DFT results

PBE gives ordered In0.5Al0.5P0.5Sb0.5 [Pm] (remark: doubtful: it includes the strain energy of another functional's geometry) an E_f of -0.19 eV per atom. r2SCAN predicts that Ge2O6Ti [C2/c] has an E_f of -2.30 eV per atom. PBE gives α-GaLiO2 (remark: doubtful: it includes the strain energy of another functional's geometry) an E_f of -1.96 eV per atom. PBEsol predicts that B2 TiZn has an E_f of -0.21 eV per atom.